Within HSE06 hybrid DFT, interstitial Pt in diamond cubic Si [Fd-3m] (charge +1, spin 1/2, about C2h symmetry, nucleus: Si with 4 Si at 2.32 to 2.37 Å, 3.91 Å from the atom with the most spin, mean of 4 alike) (remark: probably depends on the cell's size) is found to have a net spin on the atom (in its Voronoi cell) of 0.018 electrons, a net p spin on the atom (in its PAW sphere) of 0.008 electrons and a net d spin on the atom (in its PAW sphere) of 0.001 electrons.